First-principles data

With HSE06@PBE, we obtain for KLaHfSnO6 (F-43m) (remark: doubtful) a calculated bandgap energy of 6.91 eV. With LDA, we obtain for MgZn3Se2Te2 (Pm) (remark: doubtful) a direction-averaged hole mass mh (harmonic mean) of 0.497 mₑ. With PBE, we obtain for ε-Ag3Sn (Pmmn) (+2.25% uniaxial deformation along [100], cell otherwise fixed) a density of states N(E) averaged over approximately EF ± 0.2 eV of 0.286 states/eV per atom, a strain energy per atom of 3.024 meV per atom and an applied uniaxial stress (σ > 0 for tension) of 2.257 GPa. Calculations on HfGe3O8 (Immm) with vdW-DF-cx yield a conduction-band effective mass of 0.24 mₑ.